DFT results

Within DFT (PBEsol), LiTiSe2 (P-3m1) (on the lattice of LiTiS2) is found to have a (ρλ)_ab of 11.54 10⁻¹⁶ Ω m² and a c-axis resistivity scaling figure of merit (ρ0λ) of 24.12 10⁻¹⁶ Ω m². zincblende boron monophosphide (+1.5% (001) biaxial strain) was studied in DFT (PBEsol), where its K0 equals 155 GPa. When unstrained BP (F-43m) is measured, the bulk modulus is 172 GPa.